## Cu5GeSn [P4/mmm]
DFT (r2SCAN) results
electric field gradient (EFG) Vzz at tin nuclei: -9.70 ×10²¹ V/m²
quadrupole asymmetry parameter for tin: 0.00
electric field gradient (EFG) Vzz at germanium nuclei: 8.80 ×10²¹ V/m²
quadrupole asymmetry parameter for germanium: 0.00
magnitude of the Ge quadrupole coupling constant: 41.7 MHz
highest NQR transition frequency for Ge: 6.95 MHz

## Ba2CrPaS6 [P21/c]
hybrid DFT (HSE06) results
computed energy gap: 2.21 eV

## B2Na4O5 [C2/c]
DFT (r2SCAN) results
stiffness matrix element C46: -0.4 GPa

## La3Pt2Ru [P4/mmm], ruthenium-99 Mössbauer spectra
DFT (r2SCAN) results
δIS (Ru, rel. to Ru metal): -0.05 mm/s
Mössbauer quadrupole coupling of ruthenium: 0.12 mm/s
electric field gradient (EFG) Vzz at ruthenium nuclei: 1.49 ×10²¹ V/m²
quadrupole asymmetry parameter for ruthenium: 0.00

## antiferrodistortive strontium titanium trioxide
DFT (r2SCAN) results
magnitude of the Ti quadrupole coupling constant: 0.618 MHz
highest NQR transition frequency for Ti: 0.132 MHz

## AuCa2Ge4Ni3 [P-4m2]
DFT (r2SCAN) results
bare Drude plasma energy: 4.83 eV
lowest bare plasma energy over all polarisations: 3.22 eV
energy of the lowest plasmon mode: 15.40 eV
−Re(ε)/Im(ε) at a wavelength of 633 nm: 0.59
solar absorptance of an opaque sample: 36 %
T_vis of a 10 nm film: 39 %

## O12Rb2U3Zr [R-3m]
DFT (r2SCAN) results
formation energy per atom: -3.17 eV atom⁻¹

## Al3Mn2V [P4mm]
DFT (r2SCAN) results
formation energy per atom: -0.27 eV atom⁻¹